First-principles data

Task: estimate the r2SCAN+rVV10 with HSE06 band edges result for the Pca2$_{1}$ Bi$_{2}$MoO$_{6}$ (120)/I-42d copper indium sulfide (103) heterojunction.
Answer: valence band offset of Bi$_{2}$MoO$_{6}$ with respect to CuInS$_{2}$ -2.39 eV and conduction band offset of Bi$_{2}$MoO$_{6}$ with respect to CuInS$_{2}$ -0.530 eV

Task: estimate the r2SCAN+rVV10 with HSE06 band edges result for the Pnma antimony trisulfide (101)/I-42d copper gallium sulfide (110) heterojunction.
Answer: valence band offset of Sb$_{2}$S$_{3}$ with respect to CuGaS$_{2}$ -0.717 eV and conduction band offset of Sb$_{2}$S$_{3}$ with respect to CuGaS$_{2}$ -1.12 eV

Task: estimate the r2SCAN+rVV10 with HSE06 band edges result for the P2$_{1}$2$_{1}$2$_{1}$ silver metagermanate (010)/P3$_{2}$21 silica (10-10) heterojunction.
Answer: valence band offset of Ag$_{2}$GeO$_{3}$ with respect to SiO$_{2}$ 2.76 eV and conduction band offset of Ag$_{2}$GeO$_{3}$ with respect to SiO$_{2}$ -3.87 eV

Task: estimate the r2SCAN+rVV10 with HSE06 band edges result for the P-4m2 AlGaAs$_{2}$ (001) [zincblende (100)]/Pnma YCuS$_{2}$ (100) heterojunction.
Answer: valence band offset of AlGaAs$_{2}$ with respect to YCuS$_{2}$ 1.10 eV and conduction band offset of AlGaAs$_{2}$ with respect to YCuS$_{2}$ 0.201 eV

Task: estimate the r2SCAN+rVV10 with HSE06 band edges result for the Pnma strontium zinc oxide (001)/P6$_{3}$/mmc molybdenum diselenide (0001) heterojunction.
Answer: valence band offset of SrZnO$_{2}$ with respect to MoSe$_{2}$ -1.37 eV and conduction band offset of SrZnO$_{2}$ with respect to MoSe$_{2}$ 1.08 eV

Q: What does r2SCAN+rVV10 with HSE06 band edges give for the Fm-3m calcium telluride (100)/Pnma distrontium germanide (100) heterojunction?
A: The valence band offset of CaTe with respect to Sr$_{2}$Ge is -1.80 eV and the conduction band offset of CaTe with respect to Sr$_{2}$Ge is -0.564 eV.

Task: estimate the r2SCAN+rVV10 with HSE06 band edges result for I23 Bi12GeO20(100) on Cmc21 Si2N2O(110).
Answer: valence band offset of Bi$_{12}$GeO$_{20}$ with respect to Si$_{2}$N$_{2}$O 0.0362 eV and conduction band offset of Bi$_{12}$GeO$_{20}$ with respect to Si$_{2}$N$_{2}$O -3.24 eV

Q: What does r2SCAN+rVV10 with HSE06 band edges give for F-43m AlP(110) on C2/m Al2O3(100)?
A: The valence band offset of AlP with respect to Al$_{2}$O$_{3}$ is 2.60 eV and the conduction band offset of AlP with respect to Al$_{2}$O$_{3}$ is -1.77 eV.

Q: What does r2SCAN+rVV10 with HSE06 band edges give for the P4/nmm NaMgAs (101)/R3m cesium germanium iodide (11-20) heterojunction, fit 2?
A: The valence band offset of NaMgAs with respect to CsGeI$_{3}$ is 1.02 eV and the conduction band offset of NaMgAs with respect to CsGeI$_{3}$ is 1.70 eV.

Q: What does r2SCAN+rVV10 with HSE06 band edges give for the P6$_{3}$/m actinium bromide (10-10)/P6$_{3}$22 barium aluminate (0001) heterojunction?
A: The valence band offset of AcBr$_{3}$ with respect to BaAl$_{2}$O$_{4}$ is 0.754 eV and the conduction band offset of AcBr$_{3}$ with respect to BaAl$_{2}$O$_{4}$ is 0.0487 eV.

Task: estimate the r2SCAN+rVV10 with HSE06 band edges result for the Fm-3m lead selenide (100)/P-62m CaAgAs (10-10) heterojunction, fit 2.
Answer: valence band offset of PbSe with respect to CaAgAs -0.920 eV

Q: What does r2SCAN+rVV10 with HSE06 band edges give for the C2/c zinc metasilicate (100)/P312 SrGeTeO$_{6}$ (0001) heterojunction?
A: The valence band offset of ZnSiO$_{3}$ with respect to SrGeTeO$_{6}$ is 1.34 eV and the conduction band offset of ZnSiO$_{3}$ with respect to SrGeTeO$_{6}$ is 1.65 eV.

Task: estimate the r2SCAN+rVV10 with HSE06 band edges result for the P-42$_{1}$m barium tritelluride (100)/P-3m1 ThCu$_{2}$P$_{2}$ (0001) heterojunction.
Answer: valence band offset of BaTe$_{3}$ with respect to ThCu$_{2}$P$_{2}$ -0.939 eV and conduction band offset of BaTe$_{3}$ with respect to ThCu$_{2}$P$_{2}$ 0.0942 eV

Task: estimate the r2SCAN+rVV10 with HSE06 band edges result for the P-3m1 MgAl$_{2}$C$_{2}$ (0001)/P2$_{1}$/c strontium metaniobate (101) heterojunction.
Answer: valence band offset of MgAl$_{2}$C$_{2}$ with respect to SrNb$_{2}$O$_{6}$ 3.84 eV and conduction band offset of MgAl$_{2}$C$_{2}$ with respect to SrNb$_{2}$O$_{6}$ 1.86 eV

Q: What does r2SCAN+rVV10 with HSE06 band edges give for I-42d CuInSe2(101) on R3c Ag3AsSe3(11-20)?
A: The valence band offset of CuInSe$_{2}$ with respect to Ag$_{3}$AsSe$_{3}$ is -0.183 eV and the conduction band offset of CuInSe$_{2}$ with respect to Ag$_{3}$AsSe$_{3}$ is -0.788 eV.

Task: estimate the r2SCAN+rVV10 with HSE06 band edges result for the Fm-3m neodymium nitride (100)/I-42d copper gallium sulfide (110) heterojunction (remark: 4f levels left out).
Answer: valence band offset of NdN with respect to CuGaS$_{2}$ -0.0898 eV and conduction band offset of NdN with respect to CuGaS$_{2}$ -1.78 eV

Q: What does r2SCAN+rVV10 with HSE06 band edges give for the P6$_{3}$/mmc molybdenum ditelluride (0001)/P2$_{1}$2$_{1}$2$_{1}$ germanium difluoride (101) heterojunction?
A: The valence band offset of MoTe$_{2}$ with respect to GeF$_{2}$ is 2.17 eV and the conduction band offset of MoTe$_{2}$ with respect to GeF$_{2}$ is -1.76 eV.

Q: What does r2SCAN+rVV10 with HSE06 band edges give for P41212 SiO2(001) on R-3m B(01-12), fit 2?
A: The valence band offset of SiO$_{2}$ with respect to B is -3.56 eV and the conduction band offset of SiO$_{2}$ with respect to B is 1.95 eV.

Q: What does r2SCAN+rVV10 with HSE06 band edges give for the 4H silicon carbide (11-20)/Pmc2$_{1}$ AlGaN$_{2}$ (100) [wurtzite (11-20)] heterojunction, fit 2?
A: The valence band offset of SiC with respect to AlGaN$_{2}$ is 1.44 eV and the conduction band offset of SiC with respect to AlGaN$_{2}$ is 0.192 eV.

Task: estimate the r2SCAN+rVV10 with HSE06 band edges result for the R-3 CaPdF$_{6}$ (01-12)/Cmc2$_{1}$ disilicon dinitride oxide (100) heterojunction.
Answer: valence band offset of CaPdF$_{6}$ with respect to Si$_{2}$N$_{2}$O -2.41 eV and conduction band offset of CaPdF$_{6}$ with respect to Si$_{2}$N$_{2}$O -4.62 eV

Task: estimate the r2SCAN+rVV10 with HSE06 band edges result for the F-43m copper(I) bromide (110)/Pnma scandium aluminate (100) heterojunction.
Answer: valence band offset of CuBr with respect to ScAlO$_{3}$ 3.36 eV and conduction band offset of CuBr with respect to ScAlO$_{3}$ -0.991 eV

Task: estimate the r2SCAN+rVV10 with HSE06 band edges result for Pm-3m BaZrO3(100) on Pm-3m SrZrO3(100).
Answer: valence band offset of BaZrO$_{3}$ with respect to SrZrO$_{3}$ -0.0463 eV and conduction band offset of BaZrO$_{3}$ with respect to SrZrO$_{3}$ -0.216 eV

Q: What does r2SCAN+rVV10 with HSE06 band edges give for P42/mnm TiO2(110) on P42/mnm MgF2(110), fit 4?
A: The valence band offset of TiO$_{2}$ with respect to MgF$_{2}$ is 3.27 eV and the conduction band offset of TiO$_{2}$ with respect to MgF$_{2}$ is -2.99 eV.

Task: estimate the r2SCAN+rVV10 with HSE06 band edges result for the F-43m gallium phosphide (110)/Cmce BaSiN$_{2}$ (010) heterojunction.
Answer: valence band offset of GaP with respect to BaSiN$_{2}$ -1.05 eV and conduction band offset of GaP with respect to BaSiN$_{2}$ -2.97 eV

Task: estimate the r2SCAN+rVV10 with HSE06 band edges result for Imma SiB3(010) on I-42d CuInSe2(101).
Answer: valence band offset of SiB$_{3}$ with respect to CuInSe$_{2}$ -0.900 eV and conduction band offset of SiB$_{3}$ with respect to CuInSe$_{2}$ 0.548 eV

Task: estimate the r2SCAN+rVV10 with HSE06 band edges result for the R-3m thorium(IV) nitride (0001)/Fm-3m magnesium silicide (111) heterojunction.
Answer: valence band offset of Th$_{3}$N$_{4}$ with respect to Mg$_{2}$Si -1.39 eV and conduction band offset of Th$_{3}$N$_{4}$ with respect to Mg$_{2}$Si 0.305 eV

Q: What does r2SCAN+rVV10 with HSE06 band edges give for the P4$_{2}$/nmc hafnium oxide (001)/Fm-3m mercuric fluoride (100) heterojunction?
A: The valence band offset of HfO$_{2}$ with respect to HgF$_{2}$ is 0.687 eV and the conduction band offset of HfO$_{2}$ with respect to HgF$_{2}$ is 4.51 eV.

Task: estimate the r2SCAN+rVV10 with HSE06 band edges result for the I4/mmm Ca$_{4}$As$_{2}$O (101)/Pnma magnesium tetraboride (001) heterojunction, fit 2.
Answer: valence band offset of Ca$_{4}$As$_{2}$O with respect to MgB$_{4}$ -1.06 eV and conduction band offset of Ca$_{4}$As$_{2}$O with respect to MgB$_{4}$ 0.122 eV

Task: estimate the r2SCAN+rVV10 with HSE06 band edges result for the Pm-3m Ca$_{3}$SnO (100)/Fm-3m barium selenide (100) heterojunction.
Answer: valence band offset of Ca$_{3}$SnO with respect to BaSe 3.44 eV and conduction band offset of Ca$_{3}$SnO with respect to BaSe 1.02 eV

Q: What does r2SCAN+rVV10 with HSE06 band edges give for the Pmc2$_{1}$ ScAlN$_{2}$ (010) [wurtzite (10-10)]/F-43m gallium nitride (100) heterojunction?
A: The valence band offset of ScAlN$_{2}$ with respect to GaN is 0.240 eV and the conduction band offset of ScAlN$_{2}$ with respect to GaN is 1.45 eV.

Q: What does r2SCAN+rVV10 with HSE06 band edges give for the Pbam calcium orthostannate (101)/I4$_{1}$/amd yttrium orthovanadate (110) heterojunction?
A: The valence band offset of Ca$_{2}$SnO$_{4}$ with respect to YVO$_{4}$ is 0.447 eV and the conduction band offset of Ca$_{2}$SnO$_{4}$ with respect to YVO$_{4}$ is 0.468 eV.

Q: What does r2SCAN+rVV10 with HSE06 band edges give for Fm-3m GeTe(111) on R-3m Bi2Te2Se(0001)?
A: The valence band offset of GeTe with respect to Bi$_{2}$Te$_{2}$Se is 1.04 eV and the conduction band offset of GeTe with respect to Bi$_{2}$Te$_{2}$Se is 1.03 eV.